{"compound": "Mg8In", "space_group": "No. 139", "method": "LAK", "theoretical band gap E_g [eV]": 0.0}
{"compound": "Nb5As2P3", "space_group": "No. 187", "method": "HSE06 hybrid DFT", "theoretical band gap E_g [eV]": 0.0}
{"compound": "orthorhombic SiS2", "space_group": "No. 72", "system": "[010] axis strained uniaxially by -2.25%", "method": "HSE06+D3(BJ)", "theoretical band gap E_g [eV]": 3.9}
{"compound": "TiVC", "space_group": "No. 122", "method": "HSE06 hybrid DFT", "theoretical band gap E_g [eV]": 0.0}
{"compound": "Cu3InGa2Te6", "space_group": "No. 8", "method": "PBEsol+D3", "theoretical band gap E_g [eV]": 0.0}
{"compound": "PbB2SiO6", "space_group": "No. 148", "system": "with the lattice vectors of PbB2GeO6", "method": "HSE06 hybrid DFT", "theoretical band gap E_g [eV]": 5.6}
{"compound": "Lu2Mn3NiSi4", "space_group": "No. 21", "method": "HSE06 hybrid DFT", "theoretical band gap E_g [eV]": 0.0}
{"compound": "K5AuI4", "space_group": "C2/m", "method": "evGW@r2SCAN", "theoretical band gap E_g [eV]": 6.3}
{"compound": "BaGeO3", "space_group": "No. 148", "system": "ε_biax = +0.5% in the (11-20) plane", "method": "r2SCAN meta-GGA", "theoretical band gap E_g [eV]": 4.1}
{"compound": "B2PSb", "space_group": "No. 115", "method": "B3PW91", "theoretical band gap E_g [eV]": 1.7}
{"compound": "Pb5Se3Te2", "space_group": "No. 71", "system": "at 1 GPa", "method": "r2SCAN meta-GGA", "theoretical band gap E_g [eV]": 0.6}
{"compound": "wurtzite AlAs", "system": "[0001] axis strained uniaxially by -2.4%", "measured": "unstrained AlAs (F-43m): band gap 2.17 eV (indirect, approximate)", "method": "RS-DDH", "theoretical band gap E_g [eV]": 2.2}
{"compound": "Ca3Cd2Al", "space_group": "No. 123", "system": "with the lattice vectors of Ca3Mg2Al", "method": "BEEF-vdW", "theoretical band gap E_g [eV]": 0.0}
{"compound": "Zn2Pb2Bi3As", "space_group": "No. 5", "method": "HSE06 hybrid DFT", "theoretical band gap E_g [eV]": 0.0}
{"compound": "In2TeSe", "space_group": "No. 99", "method": "DFT (PBEsol)", "theoretical band gap E_g [eV]": 0.0}
{"compound": "BeHgZn3S3Te2", "space_group": "No. 8", "method": "optPBE-vdW", "theoretical band gap E_g [eV]": 0.3}